NHN adsorbed on Ir(111)
functional: r2SCAN+rVV10//rev-vdW-DF2
remark: the same calculation in rev-vdW-DF2 missed its lab check
formation energy ΔEf with respect to gaseous NH3 and H2: 1.68 eV

cyclic adsorbate cyclo[CH2CH2CHCHCH] on a W(110) slab
functional: r2SCAN+rVV10//rev-vdW-DF2
remark: the same calculation in rev-vdW-DF2 missed its lab check
formation energy ΔEf with respect to gaseous CH4 and H2: 3.60 eV

self-trapped holes (a peroxide at charge +2) in amorphous InGaZnO4 of low density (4.75 g/cm³), on atoms within a few Å of an O site at the top of the valence band, originally bonded to Zn at 2.00 Å, Zn at 2.07 Å, Zn at 2.18 Å, In at 2.20 Å, Fermi level at the conduction band minimum, against the perfect film
functional: r²SCAN
remark: a learned potential made the glass; not checked against measurements, and a related check on crystals missed; one site in one model; the holes would rather be in the valence band
E^f (q = +2): 3.78 eV

H(ads) on Ru(0001) with an existing CH3 coverage of 6.9 nm⁻², periodic surface cell of 1.02 square nanometres
functional: rev-vdW-DF2
remark: this method missed its lab check on clean surfaces
ΔEf (vs. H2(g)): -0.38 eV
change in adsorption energy relative to the clean surface (positive = weaker binding): 0.24 eV

Zr(cyclo[CCHCHCHCH])(N(CH3)2)3 adsorbed on Si-terminated ZrSi2(021) (axes c < a < b)
functional: optB88-vdW//rev-vdW-DF2
remark: the same calculation in rev-vdW-DF2 missed its lab check; some starts fell apart, so it may be short-lived
formation energy relative to Zr(s), CH4(g), NH3(g) and H2(g): 6.84 eV

Mo(NH2)(HF)F2(ads) on β-Mo2N(001) (Mo/N-term.)
functional: r2SCAN+rVV10//rev-vdW-DF2
remark: the same calculation in rev-vdW-DF2 missed its lab check; some starts fell apart, so it may be short-lived
formation energy relative to Mo(s), HF(g), NH3(g) and H2(g): -4.05 eV

NH2* on O-precovered Mo(110), 10.7 O nm⁻², periodic surface cell of 1.12 square nanometres
functional: rev-vdW-DF2
remark: this method missed its lab check on clean surfaces; the layer has a lower arrangement that the search missed
formation energy ΔEf with respect to gaseous NH3 and H2: -1.20 eV
change in adsorption energy relative to the clean surface (positive = weaker binding): 0.04 eV

Ta(C2H5)Br4 on the Al-terminated (110) surface of Al3Ta
functional: optB88-vdW//rev-vdW-DF2
remark: the same calculation in rev-vdW-DF2 missed its lab check
formation energy relative to Ta(s), HBr(g), CH4(g) and H2(g): -4.05 eV

peroxide defect formed by hole self-trapping (charge state +2) in amorphous In-Ga-Zn-O (In:Ga:Zn = 3:2:1), in the few-Å vicinity of a VBM O atom, initially threefold coordinated (Zn 1.89 Å, Zn 1.95 Å, In 2.00 Å), electron chemical potential at the CBM, w.r.t. the pristine film
functional: HSE06
remark: a learned potential made the glass; not checked against measurements, and a related check on crystals missed; one site in one model
E^f (q = +2): 3.31 eV

surface-bound Co(CH3N(CH2)CH2CH2N(CH3)CH3) on CoSi2 (111), Si-terminated
functional: rev-vdW-DF2
remark: this method missed its lab check
formation energy relative to Co(s), CH4(g), NH3(g) and H2(g): 4.18 eV

SiH2N(C(CH3)(NCH3))(CH3) adsorbed on Ru/Si-terminated CsCl-type RuSi(110)
functional: rev-vdW-DF2
remark: this method missed its lab check
formation energy relative to CH4(g), NH3(g), SiH4(g) and H2(g): 2.00 eV

cyclo[CCHCHCHCH] adsorbed on Rh(111) precovered with 9.9 O per nm², periodic surface cell of 1.01 square nanometres
functional: rev-vdW-DF2
remark: this method missed its lab check on clean surfaces; the layer rearranges into a higher form than its reference, and a lower one may exist; the search may have missed a lower arrangement of the layer
formation energy ΔEf with respect to gaseous CH4 and H2: 6.20 eV
change in adsorption energy relative to the clean surface (positive = weaker binding): 1.39 eV

Co(CH2CHCH)(CO)3 on Co/Si-terminated CoSi(100) with 3.8 preadsorbed CO per nm², periodic surface cell of 1.56 square nanometres
functional: RPBE//rev-vdW-DF2
remark: the same calculation in rev-vdW-DF2 missed its lab check on clean surfaces
formation energy relative to Co(s), CH4(g), H2O(g) and H2(g): 9.39 eV
change in adsorption energy relative to the clean surface (positive = weaker binding): 0.01 eV

cyclo[CH2CHCHCHCHCH] adsorbed on Cu(111)
functional: optB88-vdW//rev-vdW-DF2
remark: the same calculation in rev-vdW-DF2 missed its lab check
formation energy ΔEf with respect to gaseous CH4 and H2: 6.07 eV

SiBr adsorbed on Si-terminated hexagonal MoSi2(10-11)
functional: r2SCAN+rVV10//rev-vdW-DF2
remark: the same calculation in rev-vdW-DF2 missed its lab check
formation energy E_f with respect to gaseous SiH4, HBr and H2: -1.83 eV

nitrogen-on-oxygen substitutional defect in amorphous indium-gallium-zinc oxide (In:Ga:Zn molar ratio of 2:1:2), O site originally coordinated by two Ga (1.82, 1.85 Å) and one Zn (1.98 Å), Fermi level at the CBM, referenced to ½N2 and ½O2
functional: DD-PBE0
remark: a learned potential made the glass; not checked against measurements, and a related check on crystals missed; one site in one model
E^f (q = +1): 5.66 eV
E^f (q = -1): 3.64 eV

Cp adsorbed on Al/Ni-terminated NiAl(110) precovered with 3.7 I per nm², periodic surface cell of 1.64 square nanometres
functional: optB88-vdW//rev-vdW-DF2
remark: the same calculation in rev-vdW-DF2 missed its lab check on clean surfaces
formation energy ΔEf with respect to gaseous CH4 and H2: 5.30 eV

one F atom replacing one O atom in amorphous In-Zn oxide (In:Zn atomic ratio 1:5), n-type limit (EF at the CBM), ½F2 and ½O2 reservoirs, O site with pre-defect bonds to Zn of 1.96, 1.99, 2.01 and 2.09 Å
functional: r²SCAN
remark: a learned potential made the glass; not checked against measurements; one site in one model; in a larger cell the conduction band may take its electrons; includes a lasting rearrangement of the glass
E^f (q = -1): 1.04 eV

interstitial H near the interface of amorphous Hf0.5Zr0.5O2 on amorphous SiO2, 0.1 Å into the amorphous Hf0.5Zr0.5O2 from interface 1, bonded to 1 O at charge +1, bonded to 1 Hf at charge -1, Fermi level at the VBM of amorphous Hf0.5Zr0.5O2, against H2 molecules
functional: HISS
remark: one site in one model; not checked against measurements
defect formation energy E_f for q = 0: 2.37 eV

Mo((CH3)3CN)2(CH3NCH2)(N(CH3)2) adsorbed on Si-terminated Mo3Si(110)
functional: optB88-vdW//rev-vdW-DF2
remark: the same calculation in rev-vdW-DF2 missed its lab check
formation energy relative to Mo(s), CH4(g), NH3(g) and H2(g): 7.31 eV

CH2NCH adsorbed on Ni-terminated δ-Ni2Si(100) (axes b < a < c)
functional: rev-vdW-DF2
remark: this method missed its lab check
formation energy E_f with respect to gaseous CH4, NH3 and H2: 2.89 eV

RuTi in Pm-3m, neutral Ru vacancy, rich limits set by the pure elements or spontaneous vacancies, ignoring other compounds
functional: PBEsol on r2SCAN geometries
remark: not checked against measurements
formation energy in the Ru-rich limit: 2.72 eV
formation energy in the Ti-rich limit: 1.21 eV

interstitial O in amorphous In-Zn oxide (In:Zn = 1:2), at a site where it rests at charge 0 as a peroxide ion, with O bonded to Zn at 2.00 Å, Zn at 2.07 Å, In at 2.24 Å, and O bonded to In at 2.19 Å, In at 2.51 Å, Fermi level at the conduction band minimum, against ½O2
functional: HSE06
remark: a learned potential made the glass; not checked against measurements, and a related check on crystals missed; a single hole may be bound too weakly; one site in one model; a lower form of another sort isn't counted
E^f (q = -1): 0.60 eV

an interstitial O2 molecule in amorphous Ga-Zn oxide (Ga:Zn = 1:5), at a site beside a void where it rests at charge 0 as a triplet O2 molecule, with O bonded to no metal, and O bonded to Zn at 2.38 Å, Fermi level at the conduction band minimum, against O2 gas
functional: DD-PBE0
remark: a learned potential made the glass; not checked against measurements, and a related check on crystals missed; without dispersion; one site in one model
E^f (q = 0): 0.57 eV
E^f (q = -1): -1.13 eV